DFT results

Crystal & Space group & System & Functional & Remark & Result & measured \\
\hline
Ga$_2$Al$_2$NSb$_3$ & Pm & - & PBEsol & - & density of states within about 0.2 eV of the Fermi level 0.219 states/eV per atom & - \\
Ag & Fm-3m & - & AM05 & - & density of states within about 0.2 eV of the Fermi level 0.270 states/eV per atom; mean Fermi velocity 14.00 10⁵ m/s & - \\
tantalum titanium silicide TaTiSi$_2$ & Cmmm & - & PBEsol & doubtful & density of states within about 0.2 eV of the Fermi level 0.545 states/eV per atom & - \\
ordered Zr$_{0.5}$Hf$_{0.5}$Si & Pmmn & - & PW91 & - & density of states within about 0.2 eV of the Fermi level 0.408 states/eV per atom & - \\
bismuth antimonide & F$\bar{4}$3m & - & PBE & - & density of states within about 0.2 eV of the Fermi level 0.493 states/eV per atom; mean Fermi velocity 5.163 10⁵ m/s; energy relative to the P21/m structure 220.6 meV/atom & - \\
Cr & Im-3m & - & r²SCAN & - & density of states within about 0.2 eV of the Fermi level 0.616 states/eV per atom; mean Fermi velocity 5.672 10⁵ m/s; shear modulus (Hill average) 131.7 GPa; Young's modulus (Hill average) 342.3 GPa; elastic constant C11 550.5 GPa; elastic constant C12 152.4 GPa & shear modulus 115.4 GPa, Young's modulus 279.1 GPa (293 K), C11 339.8 GPa (bcc, 298 K), C12 66 GPa (single crystal) \\
ordered Sc$_2$OsIn$_{0.5}$Al$_{0.5}$ & Pmmm & - & PW91 & - & density of states within about 0.2 eV of the Fermi level 0.334 states/eV per atom & - \\
WC-type tantalum carbide & - & - & PBE & - & density of states within about 0.2 eV of the Fermi level 0.842 states/eV per atom; mean Fermi velocity 3.615 10⁵ m/s & - \\
iron diantimonide & I4/mcm & - & r²SCAN & - & density of states within about 0.2 eV of the Fermi level 0.563 states/eV per atom; largest spin moment on one atom 2.384 μB & - \\
Hf$_4$CN & I$\bar{4}$m2 & -2.25% equibiaxial strain in (001), other strain components zero & PBE & - & density of states within about 0.2 eV of the Fermi level 0.358 states/eV per atom & - \\
WGeSi & Cmcm & +1% biaxial strain in the (010) plane & r²SCAN & doubtful & density of states within about 0.2 eV of the Fermi level 0.107 states/eV per atom & - \\
Fe$_2$PBr & R$\bar{3}$m & - & WC & doubtful & density of states within about 0.2 eV of the Fermi level 0.529 states/eV per atom; spin polarisation near the Fermi level -65.42 % & - \\
indium scandium manganese oxide InScMn$_2$O$_6$ & P$\bar{3}$m1 & - & PBEsol & - & density of states within about 0.2 eV of the Fermi level 0.141 states/eV per atom; spin polarisation near the Fermi level -31.49 %; largest spin moment on one atom 3.371 μB & - \\
NbWSSe$_3$ & P3m1 & +2% equibiaxial strain in (0001), other strain components zero & GFN1-xTB (tight binding) & doubtful: it relaxed to a cell whose proportions differ from the given one's by over 8% & density of states within about 0.2 eV of the Fermi level 0.821 states/eV per atom; energy relative to the unstrained cell 7.583 meV/atom; mean in-plane stress, positive in tension 3.147 GPa & - \\
Cs$_2$HgGeCl$_6$ & Amm2 & +1.5% [001] uniaxial strain, lateral dimensions fixed & PBEsol & - & density of states within about 0.2 eV of the Fermi level 0.045 states/eV per atom; energy relative to the unstrained cell 0.587 meV/atom; uniaxial stress, positive in tension 0.419 GPa & - \\
gallium nickel oxide GaNiO$_3$ & R$\bar{3}$ & - & PBEsol & not the ground state; doubtful: the run may have ended in a false, metastable or unconverged electronic or spin state & density of states within about 0.2 eV of the Fermi level 0.721 states/eV per atom; largest spin moment on one atom 0.705 μB & - \\